{"formula": "m-HfO2", "case": "silicon–barium defect pair (Si_Hf–Ba_Hf)", "xc": "r2SCAN", "metastable E(-1/-2) - E_VBM [eV]": 1.22}
{"formula": "wurtzite GaN", "sg": "P63mc", "case": "Ca on Ga's site next to Zn on Ga's site", "xc": "HSE06", "metastable acceptor ionization energy (0/-1) [eV]": 0.41, "metastable E_CBM - E(0/-1) [eV]": 2.78}
{"formula": "corundum (Al2O3)", "case": "oxygen–germanium defect pair (O_i–Ge_Al)", "xc": "r2SCAN", "metastable E(+1/0) - E_VBM [eV]": 3.14, "metastable acceptor ionization energy (0/-1) [eV]": 2.63, "metastable E(-1/-2) - E_VBM [eV]": 5.22, "metastable E(-2/-3) - E_VBM [eV]": 5.31}
{"formula": "monoclinic ZrO2", "case": "vacancy–chlorine defect pair (V_Zr–Cl_O)", "xc": "HSE06", "remark": "Cl_O–v_Zr(0) can rearrange into a lower defect; the host may rearrange around Cl_O–v_Zr(0); Cl_O–v_Zr can rearrange into a lower defect", "metastable acceptor ionization energy (0/-1) [eV]": 1.35, "metastable E_CBM - E(0/-1) [eV]": 3.86}
{"formula": "monoclinic hafnium zirconium oxide HfZrO4", "sg": "Pc", "case": "lanthanum–gallium defect pair (La_Zr–Ga_Hf), ordered arrangement of the alloy atoms", "xc": "r2SCAN", "metastable E(-1/-2) - E_VBM [eV]": 0.62, "metastable E(-2/-3) - E_VBM [eV]": 4.70}